First-principles data

Crystal & Space group & System & Method & Result \\
\hline
MgPbSn$_4$Se$_6$ & P2/m & neutral oxygen interstitial defect (O$_{i}$), 24-atom cell, μ$_i$ = μ$_i$(pure element) & SevenNet-0 (machine-learned potential) & formation energy E$_f$ -0.81 eV \\
MgB$_4$ & Pnma & - & HSE12s & computed lowest direct bandgap 1.052 eV \\
MnPt2Se6 & C2/m & sheet, 2 layers & DFT-r2SCAN & ionization potential (IP) 5.48 eV \\
ScCoFeGe$_2$ & I$\bar{4}$m2 & - & HISS & mean density of states in a window of roughly ±0.2 eV centred on E$_F$ 0.309 states/eV per atom \\